First-principles data

Within r2SCAN meta-GGA, Fe4Ge (I4/m) is found to have a total magnetic moment per atom of 2.06 Bohr magnetons per atom.